Computed values

Co₆Ge₆Ti in P6/mmm, +1% equibiaxial strain in (112̄0) by TPSS → theoretical band gap 0.0 eV
AlGaN₂ in R3m by PBE → density 4.622 g/cm³, mean distance to the nearest neighbour 1.918 Å, lattice constant a 3.164 Å, lattice constant c 15.50 Å, mean distance from the N site to its 4 nearest neighbours 1.938 Å